DFT results

| Formula | Space group | experiment | Functional | Remark | Formation energy [eV per atom] |
|---|---|---|---|---|---|
| HfZrBr4Cl4 | P2 | - | SevenNet-l3i5+D3(BJ) (machine-learned potential) | - | -1.78 |
| BaSrSn6 | Fm-3m | - | DFT (r2SCAN) | - | -0.36 |
| V2O5 | I4/mmm | V2O5 (Pmmn): formation enthalpy -1552 kJ/mol (298 K) | RPBE | doubtful: it includes the strain energy of another functional's geometry | -1.99 |
| L10 FeNi | P4/mmm | - | SevenNet-0 (machine-learned potential) | - | -0.06 |
| strontium hydride chloride (SrHCl) | P63/mmc | - | DFT-PBEsol | - | -1.56 |
| lanthanum arsenate (LaAsO4) | Cmc21 | LaAsO4 (P21/c): formation enthalpy -1556.9 kJ/mol (298 K) | SevenNet-l3i5 (machine-learned potential) | - | -2.21 |
| TaNbN | P4/nmm | - | PET-MAD-S 1.6 (machine-learned potential) | - | -0.86 |
| In6AlSb2As5 | Cm | - | DFT (LDA) | doubtful: it includes the strain energy of another functional's geometry | -0.18 |
| Li2TaNbO6 | C2 | - | WC | doubtful: it includes the strain energy of another functional's geometry | -2.64 |
| Lu3Pt2PdBi3 | Imm2 | - | PET-OMat-S (machine-learned potential) | - | -0.94 |
| Ga3PAs2 | Imm2 | - | DFT-PBE | - | -0.37 |
| lithium monoboride (LiB) | P63/mmc | - | DFT (r2SCAN) | - | -0.23 |
| Sc6NiTe2 | P-62m | - | DFT-PBEsol | - | -0.73 |
| ZrVN2 | R-3m | - | DFT (LDA) | - | -1.73 |
| PbMgSe2 | P3m1 | - | DFT (LDA) | doubtful: it includes the strain energy of another functional's geometry | -0.76 |
| GaB3P4 | Cm | - | PET-MAD-S 1.6 (machine-learned potential) | - | -0.34 |
| PbHgSe2 | R3m | - | DFT (LDA) | - | -0.25 |
| CuNb | Pm-3m | - | DFT-PBEsol | - | 0.19 |
| Ga3AlO6 | R3 | - | WC | doubtful: it includes the strain energy of another functional's geometry | -2.19 |
| Nb3MoS7Se | P3m1 | - | PBE+D3(BJ) | - | -1.07 |
| Mg2CdPAs | P3m1 | - | PBEsol+D3 | doubtful: it includes the strain energy of another functional's geometry | -0.45 |
| Hf2PtSe4Te2 | P3m1 | - | rev-vdW-DF2 | - | -0.84 |
| Pb2HfTiO6 | P4/mmm | - | rSCAN | doubtful: it includes the strain energy of another functional's geometry | -2.71 |
| Ru2NiAg | R-3m | - | DFT-PBEsol | - | 0.36 |
| YSc2InN4 | R3m | - | MACE-MPA-0+D3(BJ) (machine-learned potential) | - | -1.46 |
| Co5Cu3 | P-6m2 | - | PW91 | doubtful: it includes the strain energy of another functional's geometry | 0.04 |
| CaGe | Cmcm | - | DFT-PBE | - | -0.66 |
| Ru2Cu3Al3 | P-6m2 | - | DFT (LDA) | doubtful: it includes the strain energy of another functional's geometry | -0.10 |
| MgCNi3 | Pm-3m | - | SevenNet-l3i5 (machine-learned potential) | - | -0.19 |
| GaAlSe3 | Cm | - | PBEsol+D3 | doubtful: it includes the strain energy of another functional's geometry | -0.67 |
| MoNi2Al | Fm-3m | - | MACE-MPA-0 (machine-learned potential) | - | -0.17 |
| h-BN-type magnesium oxide | - | MgO (Fm-3m): formation enthalpy -602 kJ/mol (298 K) | DFT (LDA) | - | -3.04 |